compound	symmetry	theory	remark	result
cubic PdAl	P2<sub>1</sub>3, cubic	r²SCAN + defect scattering theory	not checked against measurements	residual resistivity per at.% of excess Pd (dilute limit, with Pd on Al's site as the compensating defect) 42.4 μΩ cm; residual resistivity per at.% of excess Al (dilute limit, with Al on Pd's site as the compensating defect) 15.0 μΩ cm
Pd2Si	P-62m	PBEsol + defect scattering theory	not checked against measurements; this defect holds the excess only below a site fraction of about 1e-04 at 400 °C; the crystal distorts easily, so it may depend on the cell; a host atom left its site as it relaxed; may depend on the cell's size; another form has nearly the same energy	residual resistivity per at.% of excess Pd (dilute limit, with interstitial Pd as the compensating defect) 155 μΩ cm